1. regular Si-Si bond with added OH near the interface of SiO2 on Si(001) (model 2), in the silicon, 1.9 Å away from interface 1: r²SCAN (remark: one site in one model; this method missed its lab check) O-H bond length (charge state +1) 1.028 Å, harmonic O-H stretch wavenumber (charge state +1) 2544 cm-1, harmonic O-D stretch wavenumber (charge state +1) 1852 cm-1
2. α-bismuth telluride, substitutional Ba on the Bi site (Ba$_{\mathrm{Bi}}$), growth conditions chosen to minimise the dopant's formation energy, chemical potentials of -3.95 eV (Ba) and -0.28 eV (Bi) referenced to the elements: r²SCAN+rVV10 with HSE06 band edges (remark: not checked against measurements) formation energy with Fermi level at valence band top (charge -1) 1.34 eV, formation energy with Fermi level in mid gap 0.92 eV
3. monoclinic hafnium oxide, O-Nb pair (O$_{\mathrm{i}}$–Nb$_{\mathrm{Hf}}$), charge 0, spin 1/2, about C1 symmetry, nucleus: Hf with 8 O at 2.06 to 2.34 Å, 2.11 Å from the atom with the most spin: PBEsol on HSE06 geometries (remark: this charge is never the stable one; the isotropic part lacks core polarization) isotropic ¹⁷⁷Hf hyperfine coupling a -20.8 MHz, axial ¹⁷⁷Hf hyperfine coupling b (A∥ = a + 2b) -0.51 MHz
4. amorphous SiO$_2$ bearing F, in a rearranged configuration, one impact of a neutral 25 eV Kr atom, incident along the surface normal, aim point 0.1 Å from the topmost Si, trajectory 0.89 Å from F (0.8 Å above the top) and 0.10 Å from Si (0.4 Å below the top), T = 0 K, depth measured down from the topmost host atom (negative above): r²SCAN molecular dynamics (remark: the total energy wasn't well conserved; one trajectory, not a mean; a learned potential made the glass) kinetic energy of the slab (at 57.6 fs) 10.33 eV, kinetic energy of the slab (at 97.9 fs) 10.20 eV, kinetic energy of the slab (at 139.5 fs) 8.52 eV, kinetic energy of the slab (at 179.7 fs) 8.02 eV, kinetic energy of the slab (at 263.7 fs) 7.57 eV, kinetic energy of the slab (at 305.7 fs) 6.49 eV
5. Re (space group P63/mmc), free-standing 0.46 nm diameter [0001] nanowire, 5 atoms per repeat: r²SCAN (remark: this method missed its lab check on elements' work functions; the relaxation wasn't fully converged; magnetic here, unlike the bulk, perhaps spuriously; counted from a Fermi level inside its gap) work function 4.16 eV
6. initial complex formed between Ru(CH$_2$CHCH$_2$)$_2$ and Si$_2$H$_6$ in the gas phase before the oxidative-addition step that yields Ru(CH$_2$CHCH$_2$)$_2$(SiH$_3$)$_2$, singlet state: PW6B95-D3(BJ)//ωB97X-D3(BJ) (remark: not checked against measurements) enthalpy at 298 K relative to the separated reactants -135.5 kJ/mol
7. added rhodium atom in amorphous SiO$_2$ of normal density made by bond switching, q = +1, midgap Fermi level, mean over the most stable site in each supercell: HSE06 on r²SCAN geometries (remark: not checked against measurements; the glass is a bond-switching model) solution energy (against a free Rh atom) -1.64 eV
8. gas-phase protolysis WH2Cp2 + (CH3)3CNH2 → WH((CH3)3CNH)Cp2 + H2: ωB97X-D3(BJ) reaction entropy at 298 K and 1 bar -63.7 J/(mol K), zero-point contribution to the reaction enthalpy -20.5 kJ/mol
9. wurtzite gallium nitride, vacancy-As pair (V$_{\mathrm{N}}$–As$_{\mathrm{N}}$), N↑ − N↓ equivalent to 1 μB at q = 0 and 0 μB at q = -1: DD-r²SCAN (remark: such values missed their lab check) emission width at 0 K (hole capture at charge -1) 0.39 eV
10. reaction Al(CH3CH(CH2)CH3)2(iPr-amd)* → Al(CH3CH(CH2)CH3)2* + iPr-amd* on Al-terminated NiAl(100), iPr-amd: N,N'-diisopropylacetamidinate: r²SCAN+rVV10//rev-vdW-DF2 (remark: the same calculation in rev-vdW-DF2 missed its lab check) activation barrier from the adsorbed reactant 0.34 eV, energy of the transition state relative to the gas-phase reactant -1.94 eV
11. amorphous multicomponent oxide with In, Ga and Zn cations in a mole ratio of 10:1:1, 14 O atoms (those within 4 Å of the defect) at an O vacancy (charge 0; the missing O was bonded to 4 In; nearest metals In at 1.8 Å, In at 2.0 Å, In at 2.4 Å, In at 2.7 Å and In at 3.9 Å): r²SCAN (remark: not checked against measurements; a learned potential made the glass) mean initial-state O 1s binding-energy shift (relative to the same atoms without the defect) 0.05 eV
12. Cl⁻ production by DEA to gas-phase NbCl$_5$(PH$_3$) with NbCl$_4$(PH$_3$) as the neutral fragment: CCSD(T)//ωB97X-D3(BJ) (remark: not checked against measurements) thermochemical threshold energy at 0 K -0.60 eV
13. in-plane migration of the substitutional Cl plus Al-site vacancy pair along the Σ3 (112)[1-10] symmetric tilt boundary of IrAl with the CsCl structure: r²SCAN (remark: not checked against measurements) segregation energy from the same defect in bulk IrAl (negative if bound) -0.43 eV
14. reaction H2* → 2 H* on Si-terminated PtSi(011) (axes b < a < c) precovered with 12.7 Pt per nm², surface cell area 1.58 nm²: harmonic transition-state theory on rev-vdW-DF2 (remark: this method missed its lab check on clean surfaces' barriers; the surface itself rearranges; the layer rearranges into a lower form than its reference; it may split as it lands; the layer has a lower arrangement that the search missed; counts from the reactant's rearranged layer; the layer is metastable) log10 of the forward rate constant in s⁻¹ (200 °C) 13.0, log10 of the forward rate constant in s⁻¹ (300 °C) 13.1, log10 of the forward rate constant in s⁻¹ (400 °C) 13.1
15. wurtzite AlN alloyed with Mg and Hf at 8.33% and 8.33% of the cation sites, respectively, biaxially strained (+2%) (0001) film, single Al$_{40}$Mg$_4$Hf$_4$N$_{48}$ SQS, coherent polarization reversal through the layered hexagonal phase: r²SCAN (remark: the same calculation in r2SCAN+rVV10 missed its lab check; real films switch at far lower fields) intrinsic coercive field from the path's steepest slope (forward) 21.2 MV/cm, intrinsic coercive field from the path's steepest slope (backward) 20.9 MV/cm
16. a-InGaO (In:Ga = 1:1), Ga atom (bonded to 5 O; 2.90 Å from the defect) at interstitial H (charge -1; as H on metal; nearest metals Ga at 1.5 Å, Ga at 1.7 Å, Ga at 2.9 Å, In at 3.0 Å and In at 3.3 Å): r²SCAN (remark: such values missed their lab check; a learned potential made the glass; usually not the lowest form at this charge) quadrupole coupling C_Q of ⁷¹Ga -11.6 MHz, field-gradient asymmetry η 0.52
17. In$_2$O$_3$ in the amorphous phase, O atom (bonded to 4 In at 2.17 to 2.31 Å), pristine structure from quench run 6: r²SCAN with semicore states (remark: such values missed their lab check; a learned potential made the glass) quadrupole coupling C_Q of ¹⁷O -1.80 MHz
18. a-InGaO (In:Ga = 1:2), O atom (bonded to 2 In and 1 Ga; 3.73 Å from the defect) at interstitial H (charge +1; as a hydroxyl; nearest metals Ga at 2.5 Å, In at 2.6 Å, Ga at 2.7 Å, Ga at 2.8 Å and In at 3.2 Å): r²SCAN (remark: such values missed their lab check; a learned potential made the glass) quadrupole coupling C_Q of ¹⁷O 5.19 MHz, field-gradient asymmetry η 0.70
19. clean Pd(111) surface, C atom (bonded to H, 2 C and Ru; C-C 1.43 to 1.44 Å, C-Ru 2.17 Å; one of 3 alike) of intact adsorbed Ru(EtCp)2, surface coverage 0.95 nm⁻²: r²SCAN+rVV10 (remark: partly dissociated, with a bond stretched by over 18%) bond length C-H 1.08 Å, height above the adsorbate-free surface's top heavy atom 3.1 Å
20. polar Pca2₁ phase of Hf$_{0.5}$Zr$_{0.5}$O$_2$ with 6.25 cat.% La and H on 3.12% of anion sites, fully relaxed, single Hf$_{15}$Zr$_{15}$La$_2$O$_{62}$H$_2$ SQS: r²SCAN+rVV10 mean Bader charge of La 2.12 e, mean Bader charge of Hf 2.72 e, mean Bader charge of Zr 2.68 e, mean Bader charge of O -1.36 e, mean Bader charge of H -0.63 e
21. cubic boron nitride, O-C pair (O$_{\mathrm{N}}$–C$_{\mathrm{N}}$), charge +1, spin 1/2, about C1 symmetry, nucleus: B with 1 C at 1.53 Å, 2 N at 1.53 to 1.54 Å and 1 O at 1.67 Å, 1.53 Å from the atom with the most spin: HSE (remark: in a test radical the isotropic part was over 25% off the all-electron value) isotropic ¹¹B hyperfine coupling a -15.5 MHz, axial ¹¹B hyperfine coupling b (A∥ = a + 2b) 1.89 MHz
22. amorphous multicomponent oxide with In, Ga and Zn cations in a mole ratio of 5:1:6, O atom (bonded to 1 In and 3 Zn; 2.91 Å from the defect) at an O vacancy holding one H (charge -1; as H on metal; the missing O was bonded to 1 In and 2 Zn; nearest metals Zn at 1.9 Å, Zn at 2.0 Å, In at 2.4 Å, In at 2.7 Å and Zn at 2.8 Å): r²SCAN (remark: not checked against measurements; a learned potential made the glass; metals trap two of the electrons, and in HSE06 such forms are almost never as stable as charge +1; without the cell's charged background, about 0.2 eV higher per unit of positive charge; with the core hole its sign may differ) initial-state O 1s binding-energy shift (relative to its element's mean in the defect-free film) -0.07 eV, initial-state O 1s binding-energy shift (relative to the same atom without the defect) -0.01 eV
23. P_ad on TiSi(210) (mixed Si/Ti termination), axes b < c < a, 1.0 P atoms/nm², most stable site: rev-vdW-DF2 largest displacement of a host atom 0.11 Å, strain energy of the host lattice 0.09 eV
24. InGaZnO4 (space group P2/m), Tc atom occupying a Ga lattice site, Ga and Zn ordered in rows, charge 0, spin 2, about Cs symmetry, nucleus: In with 6 O at 2.14 to 2.22 Å, 3.64 Å from the atom with the most spin, mean of 2 alike: HSE (remark: the isotropic part lacks core polarization) isotropic ¹¹⁵In hyperfine coupling a 19.9 MHz, axial ¹¹⁵In hyperfine coupling b (A∥ = a + 2b) 1.01 MHz
25. (111) surface of iridium with 25% of its fcc hollows occupied by oxygen in a 2×2 superstructure, Cl atom (in C2H6ClSi; bonded to Si, and to Ir of the surface) of reacted SiMe2Cl2 (split into C2H6ClSi (on Ir and O) and Cl (on Ir)), surface coverage 0.98 nm⁻²: r²SCAN on r²SCAN+rVV10 geometries (remark: other products may be lower) Bader charge of Cl (ground state) -0.63 e, Bader charge of Cl (with the core hole, counting its charge) -0.05 e, adsorbate's gain of Bader electrons with the core hole (which overstates the charge transfer) 0.46
26. a 4-atom Bi cluster on monolayer WSe2, lowest flat-lying form: r²SCAN+rVV10 (remark: the flat form isn't level) net Hirshfeld spin moment on the cluster 0.1 μB
27. solid Os(cod)(C7H7F) (C7H7F has SMILES Cc1ccc(F)cc1), ordered P21/c representation of a disordered molecular crystal, 4-formula-unit primitive cell, hypothetically packed as in the analogous Ru compound: rev-vdW-DF2 density 2.238 g/cm³, lattice constant along the unique axis 8.345 Å, lowest optical phonon wavenumber at Γ 26 cm-1
28. single tungsten atom on the (110) face of niobium: transition-state theory on RPBE with r²SCAN+rVV10's prefactor (remark: the same calculation in r2SCAN+rVV10 missed its lab check on barriers) rate per path of hopping in the easiest direction (25 °C) 2200 s⁻¹, rate per path of hopping in the easiest direction (100 °C) 130000 s⁻¹, rate per path of hopping in the easiest direction (250 °C) 1.4e+07 s⁻¹, rate per path of hopping in the easiest direction (400 °C) 1.8e+08 s⁻¹
29. β-gallium oxide, vacancy-N pair (V$_{\mathrm{Ga}}$–N$_{\mathrm{O}}$), Ga site with 4 O neighbours at a mean 1.84 Å and O site with 3 Ga neighbours at a mean 1.87 Å, magnetic moment 1 μ_B at q = -1 and 0 μ_B at q = -2, metastable configuration at q = -1: r²SCAN (remark: one charge is never the lowest (negative U); the host also self-traps holes; from an extrapolated curve; such barriers missed their lab check, and real ones can be far lower) classical capture barrier from the configuration-coordinate curves (hole capture at charge -2) 0.02 eV, Marcus capture barrier (hole capture at charge -2) 0.00 eV
30. the reaction Ru(C6H6)(tmm)* → Ru(C6H6)* + tmm* on Ru(0001) precovered with 3.1 tmm per nm², 1.59 nm² cell, tmm: trimethylenemethane: r²SCAN+rVV10//rev-vdW-DF2 (remark: the same calculation in rev-vdW-DF2 missed its lab check on clean surfaces' barriers; the clean surface's value is doubtful; only an estimate, as no saddle converged; it binds differently on the clean surface) energy of the transition state less that on the clean surface, both relative to the gas 6.02 eV
31. an O vacancy near the interface of amorphous HfO2 on amorphous SiO2 (model 2), 5.3 Å into the amorphous SiO2 from interface 1, total charge 0, reaction: Si-Si + H2O → Si-OH + H-Si: r²SCAN+rVV10 + transition-state theory with a kT/h prefactor (remark: one path at one site in one model; not checked against measurements) log10 of the zero-point-corrected forward rate per second (at 125 °C) 2.0, log10 of the zero-point-corrected forward rate per second (at 400 °C) 6.7, log10 of the zero-point-corrected reverse rate per second (at 125 °C) -21.8, log10 of the zero-point-corrected reverse rate per second (at 400 °C) -7.4
32. an SnS-type monolayer of GeSe, at -4% biaxial strain, relaxed from a polar start: r²SCAN+rVV10 (remark: not checked against measurements; the polarization's branch is taken from another method; another form is lower than the polar one) in-plane 2D polarization 517 pC/m, effective charge of a metal atom over its polar displacement 5.6 e